First-principles data

Formula; Symmetry; Case; Theory; Remark; Result
TlCu7O4; C2/m; -; r2SCAN meta-GGA; -; directional harmonic mean hole mass ⟨1/mh*⟩⁻¹ 0.481 m0
Ge2Si; P3m1; -; GGA-PBEsol; -; directional harmonic mean hole mass ⟨1/mh*⟩⁻¹ 0.087 m0
Zn2Sn2GeO8; C2/m; on the lattice of Cd2Sn2GeO8; r2SCAN meta-GGA; doubtful; directional harmonic mean hole mass ⟨1/mh*⟩⁻¹ 1.697 m0
Cd3SnS2Se2; P3m1; -; SCAN; doubtful; directional harmonic mean hole mass ⟨1/mh*⟩⁻¹ 0.436 m0
BaSrTi2O6; Fm-3m; +1% uniaxial strain along [110], other dimensions held; GGA-PBE; doubtful; directional harmonic mean hole mass ⟨1/mh*⟩⁻¹ 1.194 m0
RbKNb2O6; P4/mmm; +0.8% uniaxial strain along [001]; TPSS; doubtful; directional harmonic mean hole mass ⟨1/mh*⟩⁻¹ 1.446 m0
KLiTa2O6; R32; -; GGA-PBEsol; -; directional harmonic mean hole mass ⟨1/mh*⟩⁻¹ 2.169 m0
ZrSSe; -; atomically thin sheet; GGA-PBE; -; directional harmonic mean hole mass ⟨1/mh*⟩⁻¹ 0.201 m0
MoW3S6Se2; Cm; +1.6% uniaxial strain along [001]; PBE+D3(BJ); -; "directional harmonic mean hole mass ⟨1/mh*⟩⁻¹ 0.685 m0; strain energy 2.987 meV atom⁻¹; applied uniaxial stress (σ > 0 for tension) 3.409 GPa"
fluorite-type SrF2; -; +1.5% biaxial strain in the (001) plane, other dimensions held; PBE+D3(BJ); -; "directional harmonic mean hole mass ⟨1/mh*⟩⁻¹ 2.276 m0; strain energy 2.966 meV atom⁻¹; average in-plane normal stress (+ tensile, − compressive) 2.274 GPa"
Na2CoSnO4; C2/m; -2% biaxial strain in the (001) plane; r2SCAN meta-GGA; doubtful; directional harmonic mean hole mass ⟨1/mh*⟩⁻¹ 5.476 m0
NaNbS3; R3c; -; GGA-PBE; -; directional harmonic mean hole mass ⟨1/mh*⟩⁻¹ 0.928 m0
GaAl3AsSb3; Cm; -1% biaxial strain in the (100) plane; GLLB-SC; -; directional harmonic mean hole mass ⟨1/mh*⟩⁻¹ 0.190 m0
Ba2ZrTiO6; P4/mmm; -; GGA-PBE; doubtful; directional harmonic mean hole mass ⟨1/mh*⟩⁻¹ 1.158 m0
ScAl3O6; Cm; +3.6% biaxial strain in the (100) plane, other dimensions held; WC; doubtful; directional harmonic mean hole mass ⟨1/mh*⟩⁻¹ 3.617 m0
Ge2SiN4; R3m; +1.5% biaxial strain in the (0001) plane, other dimensions held; PBE+D3; -; directional harmonic mean hole mass ⟨1/mh*⟩⁻¹ 0.714 m0